At the MS-B86bl level, the CaZnSi(11-20) surface in #194 (film 10.4 angstroms in thickness) (remark: doubtful: it includes the strain energy of another functional's geometry) shows a surface formation energy of 1.10 J/m².
According to r2SCAN, the (110) surface of Mn2CoAl in P4mm (4.0 Å film) has a mean distance to the closest neighbouring atom of 2.470 Å, a slab thickness d between the centres of the outermost atoms of 2.913 Å and a minimum distance between any two atoms of 2.397 Å.
At the PBEsol level, the MgLaAgIn(110) surface in #216 (film 12.9 angstroms in thickness) shows a work function of 3.53 eV.
According to r²SCAN+D3(BJ), a neutral Mo vacancy in Fr2MoCl6 in #225 (supercell size: 36 atoms, reference: pure elements) has a formation energy E_f of 8.30 eV.
At the PET-OMat-S (machine-learned potential) level, Hf substituting for Ta in TaMnRh6 in P4/mmm (1 in 4) shows a substitution energy E_sub of -0.46 eV.
At the HSE06 level, the PtCu3(100) surface in #139 (film 7.4 angstroms in thickness) shows an electronic DOS in a window of about ±0.2 eV centered on the Fermi energy of 0.234 states/eV per atom.
According to PBEsol, Zr4GaSi in #124 has a bulk modulus B_0 of 124 GPa.
At the PBEsol level, a Sn-on-Al substitution in Sr3NiAl3Ge2 in #189 (doped with 11.1% tin) shows an electronic DOS in a window of about ±0.4 eV centered on the Fermi energy of 0.416 states/eV per atom.